{"compound": "MgInAlO₄", "space_group": "P4₁22", "method": "r2SCAN", "main component Vzz of the EFG tensor at Mg [×10²¹ V/m²]": 0.94, "asymmetry parameter of the electric field gradient at Mg": 0.26, "Mg NQCC (absolute value) [MHz]": 4.54, "highest ν_NQR(Mg) [MHz]": 1.34, "main component Vzz of the EFG tensor at In [×10²¹ V/m²]": 2.85, "asymmetry parameter of the electric field gradient at In": 0.07}
{"compound": "DyRuAsO", "space_group": "P4/nmm", "method": "r2SCAN", "main component Vzz of the EFG tensor at Ru [×10²¹ V/m²]": 4.90, "asymmetry parameter of the electric field gradient at Ru": 0.00, "Ru NQCC (absolute value) [MHz]": 54.5, "highest ν_NQR(Ru) [MHz]": 16.3, "main component Vzz of the EFG tensor at As [×10²¹ V/m²]": -6.52, "asymmetry parameter of the electric field gradient at As": 0.00}
{"compound": "Y₂ZnSi₂", "space_group": "P4/mbm", "method": "r2SCAN", "main component Vzz of the EFG tensor at Si [×10²¹ V/m²]": -3.76, "asymmetry parameter of the electric field gradient at Si": 0.14}
{"compound": "Hf₃RhO", "space_group": "Cmcm", "method": "r2SCAN", "main component Vzz of the EFG tensor at Rh [×10²¹ V/m²]": 13.1, "asymmetry parameter of the electric field gradient at Rh": 0.46, "main component Vzz of the EFG tensor at O [×10²¹ V/m²]": -1.28, "asymmetry parameter of the electric field gradient at O": 0.55, "O NQCC (absolute value) [MHz]": 0.790, "highest ν_NQR(O) [MHz]": 0.225}
{"compound": "BiCuS₂", "space_group": "R-3m", "method": "r²SCAN+rVV10", "main component Vzz of the EFG tensor at Bi [×10²¹ V/m²]": 3.55, "asymmetry parameter of the electric field gradient at Bi": 0.00, "Bi NQCC (absolute value) [MHz]": 36.2, "highest ν_NQR(Bi) [MHz]": 6.04, "main component Vzz of the EFG tensor at Cu [×10²¹ V/m²]": -9.35, "asymmetry parameter of the electric field gradient at Cu": 0.00}
{"compound": "BaSrGeSe₄", "space_group": "P2₁/m", "method": "r²SCAN+rVV10", "main component Vzz of the EFG tensor at Ba [×10²¹ V/m²]": 4.25, "asymmetry parameter of the electric field gradient at Ba": 0.64, "Ba NQCC (absolute value) [MHz]": 24.3, "highest ν_NQR(Ba) [MHz]": 12.9, "main component Vzz of the EFG tensor at Sr [×10²¹ V/m²]": -3.32, "asymmetry parameter of the electric field gradient at Sr": 0.89}
{"compound": "Ti3PdZn2", "space_group": "P4mm", "method": "r2SCAN", "main component Vzz of the EFG tensor at Pd [×10²¹ V/m²]": -3.09, "asymmetry parameter of the electric field gradient at Pd": 0.00, "Pd NQCC (absolute value) [MHz]": 49.3, "highest ν_NQR(Pd) [MHz]": 14.8}
{"compound": "KTlHfTe₃", "space_group": "P2₁/m", "method": "r²SCAN+rVV10", "main component Vzz of the EFG tensor at K [×10²¹ V/m²]": 0.93, "asymmetry parameter of the electric field gradient at K": 0.54, "K NQCC (absolute value) [MHz]": 1.36, "highest ν_NQR(K) [MHz]": 0.710, "main component Vzz of the EFG tensor at Tl [×10²¹ V/m²]": -6.96, "asymmetry parameter of the electric field gradient at Tl": 0.50}
{"compound": "Sc₂Fe₃Rh", "space_group": "P6₃/mmc", "method": "r2SCAN", "main component Vzz of the EFG tensor at Rh [×10²¹ V/m²]": -8.21, "asymmetry parameter of the electric field gradient at Rh": 0.00}
{"compound": "BaPd(SO₄)₂", "space_group": "C2/m", "method": "r2SCAN", "main component Vzz of the EFG tensor at Ba [×10²¹ V/m²]": -8.20, "asymmetry parameter of the electric field gradient at Ba": 0.13, "Ba NQCC (absolute value) [MHz]": 46.8, "highest ν_NQR(Ba) [MHz]": 23.5, "main component Vzz of the EFG tensor at S [×10²¹ V/m²]": -2.73, "asymmetry parameter of the electric field gradient at S": 0.56}
{"compound": "La2Au4Ga3Al", "space_group": "P-4m2", "method": "r2SCAN", "main component Vzz of the EFG tensor at La [×10²¹ V/m²]": 5.08, "asymmetry parameter of the electric field gradient at La": 0.28, "La NQCC (absolute value) [MHz]": 25.3, "highest ν_NQR(La) [MHz]": 5.38, "main component Vzz of the EFG tensor at Al [×10²¹ V/m²]": -1.24, "asymmetry parameter of the electric field gradient at Al": 0.00}
{"compound": "Nb3Fe8Cu", "space_group": "R3m", "method": "r2SCAN", "main component Vzz of the EFG tensor at Cu [×10²¹ V/m²]": -0.55, "asymmetry parameter of the electric field gradient at Cu": 0.00, "Cu NQCC (absolute value) [MHz]": 2.90, "highest ν_NQR(Cu) [MHz]": 1.45}